{"compound": "PbAcAg2F8", "space_group": "P-1", "method": "r²SCAN", "magnitude of the Ag spin magnetic moment with spin-orbit coupling [μ_B]": 0.31, "net spin moment with SOC [μB per formula unit]": 0.98}
{"compound": "TlMgPuBr6", "space_group": "P-31c", "method": "r2SCAN+rVV10", "magnitude of the Pu spin magnetic moment with spin-orbit coupling [μ_B]": 4.64, "net spin moment with SOC [μB per formula unit]": 4.86}
{"compound": "Hf2CoNi9", "space_group": "P4/mmm", "method": "r²SCAN", "magnitude of the Co spin magnetic moment with spin-orbit coupling [μ_B]": 2.22, "net spin moment with SOC [μB per formula unit]": 4.35}
{"compound": "K2PbMnCl6", "space_group": "C2/m", "method": "r2SCAN+U+rVV10", "magnitude of the Mn spin magnetic moment with spin-orbit coupling [μ_B]": 4.48}
{"compound": "Ra2Ni(OH)6", "space_group": "P2_1/c", "method": "r2SCAN+U", "magnitude of the Ni spin magnetic moment with spin-orbit coupling [μ_B]": 1.73}
{"compound": "Rh2MnPb", "space_group": "Fm-3m", "method": "r²SCAN", "magnitude of the Rh spin magnetic moment with spin-orbit coupling [μ_B]": 0.47, "magnitude of the Mn spin magnetic moment with spin-orbit coupling [μ_B]": 4.08, "net spin moment with SOC [μB per formula unit]": 5.02}
{"compound": "Li2SnVBr6", "space_group": "R3", "method": "r2SCAN+U+rVV10", "magnitude of the V spin magnetic moment with spin-orbit coupling [μ_B]": 2.58}
{"compound": "WO(AsO4)", "space_group": "C2/c", "method": "r2SCAN+U", "magnitude of the W spin magnetic moment with spin-orbit coupling [μ_B]": 0.41}